First-principles data

Within r²SCAN, Ga migration by the vacancy mechanism in RuSi [Pm-3m] (on Ru's site, paired with a vacancy of Ru) (remark: not checked against measurements; may not be converged with the cell's size) is found to have a solute-vacancy binding energy (positive if they attract) of 0.30 eV.
Within PBEsol on rescaled r²SCAN geometries, a free-standing (001) slab, 0.57 nm thick, of tetragonal TaP [I4₁md, No. 109] (4 atomic layers, unlike faces with the top one Ta-terminated, with 9 F atoms/nm² adsorbed in an ordered layer on the top face, 300 K, current along the more conductive in-plane <100> axis) (remark: not checked against measurements) is found to have a ballistic conductance per width (Fermi level shifted by -0.2 eV) of 6.45 G₀/nm, a ballistic conductance per width (Fermi level shifted by -0.1 eV) of 5.85 G₀/nm, a ballistic conductance per width (Fermi level shifted by +0.1 eV) of 5.93 G₀/nm and a ballistic conductance per width (Fermi level shifted by +0.2 eV) of 4.93 G₀/nm.
Within r²SCAN, Pt_Si + H near the SiO₂/Si(001) interface (3.6 Å into the Si from interface 1) (remark: one site in one model; not checked against measurements) is found to have a passivation reaction energy (negative if exothermic) exchanging atoms with H2 molecules (Fermi level at mid-gap of Si) of 0.03 eV.
The etch step (*O)SiF3 + HCl(g) + NH3(g) → *OH + NH3(g) + SiClF3(g) (HCl breaking the last Si-O back bond, with NH3 as the proton's relay; once the site has reacted with 2 HF) on α-cristobalite SiO2(101) with 4.9 single silanols per nm² (1.63 nm² cell) was studied in rev-vdW-DF2//r²SCAN+rVV10 (remark: r2SCAN+rVV10 missed its lab check on barriers; a higher saddle may lie on the way; the saddle covers only a later part of the step), where its transition-state energy (relative to the separated reactants) equals -0.39 eV.
Within r²SCAN ΔSCF on r²SCAN+rVV10 geometries, an O atom (bonded to Mo, and to Si of the surface; O-Mo 1.89 Å, O-surface Si 1.68 Å) of intact adsorbed MoO2Cl2 on pristine p(2×2)-reconstructed Si(100) with buckled dimers (coverage 0.85 per nm²) (remark: not checked against measurements; at best metastable, as a reacted form is lower; less sure, as electrons probably drifted into a level that the hole pulls down) is found to have a core-level O 1s binding-energy shift (relative to O bonded to Mo in gaseous MoO2Cl2) of -2.18 eV and a final-state (screening) part of the O 1s shift (relative to O bonded to Mo in gaseous MoO2Cl2) of -1.95 eV.
a perovskite cell of 8 SrZrO₃ units with co-substitution of 1 Zr by Zn and 2 Sr by La (lowest arrangement found, stress-free, space group P1, pseudocubic axes a ≤ b ≤ c) was studied in LDA (remark: not checked against measurements), where its lattice constant a equals 4.034 Å, its lattice constant b equals 4.047 Å, its lattice constant c equals 4.047 Å, its volume per formula unit equals 66.05 Å³, its mean bond angle at the anions that join octahedra equals 152.4 degrees and its largest deviation of a cell angle from 90° equals 0.9 degrees.
Within r²SCAN, C-substituted BAs (F-43m, As-site dopant fraction 3.12%, dopant concentration 1.1×10²¹ cm⁻³) (periodic array of neutral dopants, at the undoped r2SCAN lattice, no spin-orbit coupling) (remark: not checked against measurements) is found to have a Fermi level below the valence band edge of 0.376 eV and a Fermi level below the conduction band edge of 1.740 eV.
the Ru-for-W substitution at the coincidence interface of Si-terminated 3C-SiC(111) on tetragonal WSi₂(110) (one solute atom per 0.71 nm², matched at 4:9 surface cells, rotated by 0.2°, SiC strained by -1.7% and -2.5%) was studied in RPBE (remark: the same calculation in r2SCAN missed its lab check; an idealized interface, with no sites tried inside the SiC), where its Rice-Wang change in the work of separation per solute atom (negative if embrittling) (solute on the WSi2 fracture surface) equals -0.15 eV.
A defect pair of a substitutional Hf impurity at the Al site and a substitutional Ti impurity at the Al site (HfAl–TiAl) in AlN (charge -1, spin 3/2, about C1 symmetry, nucleus: Al with 4 N at 1.82 to 1.91 Å, 3.18 Å from the atom with the most spin) was studied in r²SCAN on HSE06 geometries (remark: the ground state is unsure), where its quadrupole coupling eQVzz/h of ²⁷Al equals -4.32 MHz and its net spin on the atom (in its Voronoi cell) equals 0.013 electrons.
Within DD-PBE0 on HSE06 geometries, a defect pair of a substitutional Cl impurity at the O site and a substitutional Li impurity at the Ga site (ClO–LiGa) in monoclinic Ga₂O₃ (charge +1, spin 1, on the Ga site with 4 O at a mean 1.84 Å and the O site with 3 Ga at a mean 1.91 Å, about Cs symmetry, nucleus: O with 1 Li at 1.84 Å and 2 Ga at 1.89 to 1.99 Å, with the most spin, mean of 2 alike) is found to have an isotropic ¹⁷O hyperfine coupling a of -31.3 MHz, an axial ¹⁷O hyperfine coupling b (A∥ = a + 2b) of -61.2 MHz, a quadrupole coupling eQVzz/h of ¹⁷O of -12.0 MHz and a net spin on the atom (in its Voronoi cell) of 0.793 electrons.
the surface reaction SiH₃N(CH₃)₂* → SiH₂N(CH₃)₂* + H* on the silicon-terminated (111) face of C54-phase TiSi₂ at an initial CH₃ coverage of 8.8 per nm² (1.36 nm² cell) was studied in optB88-vdW//rev-vdW-DF2 (remark: the same calculation in rev-vdW-DF2 missed its lab check on clean surfaces' barriers; the barrier may be far too high, as the path may not begin at the reactant's lowest pose; the surface itself rearranges; the layer rearranges into a higher form than its reference, and a lower one may exist; may include a further rebuilding of the surface; it binds differently on the clean surface), where its energy of the transition state less that on the clean surface, both relative to the gas equals 1.74 eV.
Within LC-ωPBE-D3(BJ)/SMD//B3LYP-D4, the aqueous Sc(OH)F(H₂O)-OSc(OH)₂(H₂O) + H₂O₂ reaction (Sc–O cleaved, etchant O–O bond preserved, Sc₂O₃ cluster model) (3 further explicit waters, etchant at 1 mol/L, a path on which the metal first binds the new group) (remark: this method missed its lab check; in ωB97M-V/SMD it lies below a neighboring minimum, so is no barrier from that side; includes the metal's uptake of water; the metal may hold too few waters; forms with a further bridge, which can be much lower, were left out) is found to have a Gibbs energy of the second transition state relative to the separated reactants (H transfer, 25 °C) of -79.8 kJ/mol.
Within HSE06-D3(BJ)//r²SCAN+rVV10, the etch step (*Ge)3GeBr + HF(g) → (*Ge)2GeBrF + *GeH (HF breaking the Ge-Ge back bond) on bromine-terminated germanium (111) with one Ge-Br bond per top-layer atom (1.25 nm² cell) (remark: r2SCAN+rVV10 missed its lab check on barriers; a higher saddle may lie on the way; other bonds change too; the product probably lies well above its usual form) is found to have a reverse barrier of 1.12 eV.
acetylacetonate loss Rh(acac)(CO)₂* → Rh(CO)₂* + acac* over Rh(211) carrying a preadsorbed O layer of 7.9 per nm² (1.78 nm² cell, acac: acetylacetonate) was studied in optB88-vdW//rev-vdW-DF2 (remark: the same calculation in rev-vdW-DF2 missed its lab check on clean surfaces' barriers; the surface itself rearranges; DFT didn't follow the whole path), where its activation barrier from the adsorbed reactant equals 0.73 eV and its energy of the transition state relative to the gas-phase reactant equals -1.13 eV.
The reaction H(surface) + HF(g) → F(surface) + H2(g) on diamond(100)-(2×1), with one H on each dimer atom, after replacing 11.9 H per nm² by F (1.01 nm² cell) was studied in r²SCAN+rVV10 (remark: this method missed its lab check on metals), where its mean reaction energy (from zero up to this coverage) equals 0.89 eV and its mean reaction energy (from 7.9 per nm² up to this coverage) equals 1.23 eV.
Hf on Mg's site in MgO [Fm-3m] (net spin 1 μB at charge +1 and 2 μB at charge 0) was studied in r²SCAN + one-dimensional multiphonon theory with HSE06 coupling (remark: a real capture probably passes through an excited state; from an extrapolated curve; other routes probably dominate; such values missed their lab check badly, and real capture can be far faster), where its direct multiphonon capture cross-section at 300 K (electron capture at charge +1) equals 1.3e-20 cm².
Within PBEsol ΔSCF on HSE06 geometries, a Si atom (bonded to 3 O at 1.63 to 1.70 Å and 1 Al at 2.53 Å; bonded to the added Al; at the interface) at an O vacancy with 2 Al in place of Hf and Zr beside it (charge -2; 1.0 Å into the orthorhombic Hf0.5Zr0.5O2 from the interface) in a stack of orthorhombic Hf₀.₅Zr₀.₅O₂(100) film on an amorphous SiO₂ substrate (remark: atoms' shifts narrowly missed their lab check; one small model of the interface; the alloy is an ordered stand-in; the frozen core made Si's shifts 12% too large in test molecules) is found to have a core-level Si 2p binding-energy shift (relative to the mean line inside the amorphous SiO2 without the defect) of -1.95 eV, an initial-state part of the Si 2p shift (relative to the mean line inside the amorphous SiO2 without the defect) of -1.06 eV and a final-state (screening) part of the Si 2p shift (relative to the mean line inside the amorphous SiO2 without the defect) of -0.89 eV.
Within r²SCAN with HSE06 band edges + a polaron self-interaction correction, a substitutional Ce impurity at the Si site (CeSi) in tetragonal ZrSiO₄ [I4₁/amd, No. 141] (in the growth that favours it most, with chemical potentials relative to the elements of -8.97 eV for Ce and -7.11 eV for Si) (remark: not converged with the cell's size; not checked against measurements) is found to have a formation energy with Fermi level at valence band top (charge +1) of 3.15 eV.
Within ωB97M-V/SMD//B3LYP-D4 with 12 explicit outer waters, aqueous [FeCl3(OH)(H2O)]⁻ (trigonal bipyramidal, sextet) is found to have a total intrinsic atomic orbital charge on the outer waters of -0.10 e.
one Mn adatom at the triangular-microfaceted B step of the Pt(111) surface was studied in transition-state theory on RPBE with PBEsol's prefactor (remark: the same calculation in r2SCAN+rVV10 missed its lab check on barriers), where its rate per path of hopping on the terrace (25 °C) equals 5e+09 s⁻¹, its rate per path of hopping on the terrace (100 °C) equals 1.8e+10 s⁻¹ and its rate per path of hopping on the terrace (250 °C) equals 7.3e+10 s⁻¹.
A defect pair of a substitutional P impurity at the Si site and O at an interstitial site (P_Si–Oᵢ) in beta-Si₃N₄ (net spin 0 μB at charge +1 and 1 μB at charge 0, in a metastable form at charge 0) was studied in r²SCAN + one-dimensional multiphonon theory with HSE06 coupling (remark: the pair isn't bound at some charges; the carrier changes its orbital on the way; from an extrapolated curve; near or past the s-wave limit, so it only shows fast capture; such values missed their lab check badly, and real capture can be far faster), where its direct multiphonon capture cross-section at 300 K (electron capture at charge +1) equals 7.1e-13 cm².
Within r²SCAN+rVV10, the reaction O-AlMe(OiPr)* + H2O → O-Al(OH)(OiPr)* + CH4 (co-reactant's ligand exchange; following O-H* + AlMe2(OiPr) → O-AlMe(OiPr)* + CH4; the grafted Al is bonded to two O and one OH of the surface) on hydroxylated monoclinic HfO₂(001), with 7.6 bridging OH per nm² (1.06 nm² cell) is found to have a change in the cell's outward dipole (after the step, with any gaseous product gone, from the surface before the step) of 0.04 e Å.
Within optB86b-vdW, a parallel bilayer of CdI2-type PbBr2 in AbC BcA stacking (sites lettered from the bottom, anions in capitals) (remark: not checked against measurements) is found to have a valence band maximum relative to the vacuum above of -7.033 eV and a conduction band minimum relative to the vacuum above of -4.332 eV.
One N2 molecule in amorphous MgAl2O4 (at one cell's bottleneck, in a ring of 5 Al, 1 Mg and 6 O atoms, centred 1.71 Å from the nearest atom of the undisturbed glass, closest contact N to O 2.21 Å) was studied in r²SCAN+rVV10 (remark: not checked against measurements; a learned potential made the glass; bonds of the glass change; the gas is partly an ion, which semilocal DFT favours; a lower path may be missing), where its barrier to permeation (highest point of the easiest path through the glass, relative to the free gas) equals 3.67 eV, its barrier to diffusion (highest point of the easiest path through the glass, relative to the lowest site) equals 3.02 eV and its zero-point correction to the barrier to permeation equals 0.07 eV.